{"compound": "K2PbSeTe", "space_group": "P21/m", "method": "PBEsol", "shear sound speed (polycrystalline) [km s⁻¹]": 1.208, "ΘD (elastic) [K]": 117.5}
{"compound": "CoRhNi2Cu3", "space_group": "P21/m", "method": "PET-OMat-S (machine-learned potential)", "shear sound speed (polycrystalline) [km s⁻¹]": 2.774, "ΘD (elastic) [K]": 405.1}
{"compound": "Sn3GeSi2", "space_group": "Cm", "method": "PBEsol", "shear sound speed (polycrystalline) [km s⁻¹]": 2.647, "ΘD (elastic) [K]": 290.7}
{"compound": "ordered Mg2Si0.75Ge0.25", "space_group": "Pm-3m", "method": "PET-OMat-S (machine-learned potential)", "shear sound speed (polycrystalline) [km s⁻¹]": 4.462, "ΘD (elastic) [K]": 527.1}